Simulation summary

Crystal  Symmetry  Method  Electron effective mass [m0]
Fr2HgPo2  C2/m  r2SCAN+rVV10  0.25
Fe3ZnCa4Si8O24  P2, monoclinic  r2SCAN+U  0.53
CoSr2LiN2  P4_2/mnm, tetragonal  DFT (r2SCAN)  0.75
C11H12N4O  P-1  r2SCAN+rVV10  19.00